Calculated properties

Compound	Space group	Functional	Remark	E_f [eV per atom]
Zn5MgSTe5	P3m1	rev-vdW-DF2	doubtful: it includes the strain energy of another functional's geometry	-0.52
TaScLa2O7	Cmmm	PBE	doubtful: it includes the strain energy of another functional's geometry	-3.15
AgCu2In	P3m1	PBE	-	0.05
ZrGeTe4	Cmc21	PBE	doubtful: it includes the strain energy of another functional's geometry	-0.52